Simulation summary

Compound & Space group & System & Method & Remark & Charge-state transition level (+2/0) referenced to the VBM [eV] & Charge-state transition level (+2/0) under the CBM [eV] \\
\hline
Bi₂Se₂S & Pnma & Se vacancy (V_Se), 4c site (0.22, 0.25, 0.3) & r2SCAN+rVV10 with HSE06 band edges & further charges may be stable & 1.28 & 0.25 \\